Crystal  Space group  Theory  Refractive index at long wavelengths  Electronic permittivity  Refractive index at 589 nm  Birefringence at long wavelengths  Birefringence at 589 nm  Abbe number
lithium orthotantalate (Li3TaO4)  C2/m, no. 12  r2SCAN shifted to the HSE06 gap  1.94  3.76  1.98  0.199  0.216  36